{"compound": "AgAuO5Zn3", "space_group": "Cm, #8", "method": "HSE", "theoretical least direct gap [eV]": 2.63, "density [g/cm³]": 7.33, "energy above competing phases [meV/atom]": 53}
{"compound": "Cs2O11P4", "space_group": "P2_12_12, #18", "method": "HSE", "theoretical least direct gap [eV]": 6.60, "theoretical band gap with spin-orbit coupling [eV]": 6.60, "density [g/cm³]": 2.55, "energy above competing phases [meV/atom]": 6}
{"compound": "HNOSn", "space_group": "Pnma, #62", "method": "HSE06+D3", "theoretical least direct gap [eV]": 2.64, "density [g/cm³]": 6.21, "energy above competing phases [meV/atom]": 18}
{"compound": "O8P2Rb3Sc", "space_group": "P-3m1, #164", "method": "HSE", "theoretical least direct gap [eV]": 6.28}